Calculated properties

triclinic RuAs4 (P-1, No. 2), wavelength: 980, thickness: 1000, diameter: 20, bias: 1, gap: HSE06, bands: hse06
functional: a photodiode's simulation (drift-diffusion, with HSE06's gap and carriers and r²SCAN+rVV10's spectrum)
quantum efficiency under 980 nm illumination: 0.00 %
η × f_3dB: 0.00 GHz